Calculated properties

Calculations on Au on Pd(100) at −2% strain, at 330 K and 0.5 ML/s with PBE barriers and bonds in kinetic Monte Carlo yield a log10 of the islands per cm² of 12.68 and a seed left bare at 1 ML of 4.95 %. Calculations on Pd deposited on +2%-strained Pd(100) at 390 K and 0.3 ML/s with PBE barriers and bonds in kinetic Monte Carlo yield a log10 of the islands per cm² of 13.04 and a seed left bare at 1 ML of 12.4 %. Calculations on Ag on Pd(100) at +2% strain, at 400 K and 12 ML/s with PBE barriers and bonds in kinetic Monte Carlo yield a log10 of the islands per cm² of 12.57 and a seed left bare at 1 ML of 3.65 %.